Calculated properties

r2SCAN+SOC run on orthorhombic Ag3SbS4 (space group Pmn21), n-type conduction (remark: The undoped crystal's own electrons and holes change the coefficient by 10 μV/K or more up to 10¹⁸ per cm³ at 900 K, and the second set's often at heavier doping and lower temperature too. Those values hang on the gap, and on giving electrons and holes the same relaxation time. r2SCAN usually makes a gap too narrow. HSE06 gives these bands a gap of 1.20 eV) finished: 600 K Seebeck coefficient when doped to 1e+18 carriers per cubic centimeter = -328 uV/K, 600 K Seebeck coefficient when doped to 1e+19 carriers per cubic centimeter = -159 uV/K, 600 K Seebeck coefficient when doped to 1e+20 carriers per cubic centimeter = -57 uV/K
DFT-r2SCAN run on monoclinic HfGd2O5 (space group C2/c), at a temperature of 300 K finished: cubic anharmonic force as a percentage of the harmonic force at classical thermal displacements = 15, percentage contribution of four-phonon processes to the scattering of heat-carrying phonons = 13, percent of lattice heat conduction due to interband phonon tunneling = 23
DFT-r2SCAN run on monoclinic MgI2O6 (space group P21) finished: largest longitudinal piezoelectric stress constant = 1.24 C m⁻², maximum longitudinal piezoelectric coefficient d33* = 41.2 pC/N, maximum shear piezoelectric coefficient d = 38.7 pC/N, hydrostatic charge coefficient dh (absolute value) = 37.4 pC/N, maximum longitudinal piezoelectric voltage coefficient = 464 mV m/N, square of the maximum thickness-mode electromechanical coupling factor = 42.4 %
DFT-r2SCAN run on ullmannite-type IrBiSe finished: average phonon frequency of the Bi atoms = 120 cm-1, average phonon frequency of the Ir atoms = 136 cm-1, average phonon frequency of the Se atoms = 187 cm-1
r2SCAN+SOC run on rhombohedral Au3Rb3Sb2 (space group R-3m) (remark: The undoped crystal's own electrons and holes change the coefficient by 10 μV/K or more up to 10¹⁸ per cm³ at 900 K, and the second set's often at heavier doping and lower temperature too. Those values hang on the gap, and on giving electrons and holes the same relaxation time. r2SCAN usually makes a gap too narrow. HSE06 gives these bands a gap of 1.46 eV) finished: Sa (undoped, 900 K) = -475 uV/K, intrinsic Scc(900 K) = 312 uV/K
r2SCAN+rVV10 run on monoclinic SnPtF6 (space group C2/m) (remark: without LO-TO splitting) finished: highest Γ-point phonon frequency = 672 cm-1
r2SCAN+rVV10 run on tetragonal LaTeCl (space group P4/nmm), at a temperature of 600 K finished: κph = 2.1 W m-1 K-1, phonon thermal conductivity of the isotopically pure crystal = 2.1 W m-1 K-1, κL at 100 nm grain size = 1.8 W m-1 K-1, lattice thermal diffusivity αL = 1.4 mm²/s, ρc_v = 1.45 MJ/(m³ K), heat-capacity-weighted anharmonic linewidth (% of frequency) = 3.7
r2SCAN+U run on delafossite CrCuO2, at a temperature of 600 K finished: cubic anharmonic force as a percentage of the harmonic force at classical thermal displacements = 22, percentage contribution of four-phonon processes to the scattering of heat-carrying phonons = 25, percent of lattice heat conduction due to interband phonon tunneling = 1